Simulation summary

compound, case, theory, remark, result
zinc-blende SiGe, "substitutional technetium on the silicon site (Tc_Si), chemically ordered alloy, most stable configuration at every charge state", DFT-r2SCAN, not checked against measurements, transition level above valence band (0/-1) 0.21 eV; pressure coefficient of the transition level's height above the valence band (0/-1) -6 meV/GPa; pressure coefficient of the transition level's depth below the conduction band (0/-1) -11 meV/GPa
diffusion of the interstitial C along the Σ5 (310)[001] symmetric tilt grain boundary in fluorite CoSi2, -, DFT-r2SCAN, "not checked against measurements; the defect's lowest form includes an antisite, and might come apart; some host atoms leave their sites in the lowest form", segregation energy from the same defect in bulk CoSi2 (negative if bound) -1.33 eV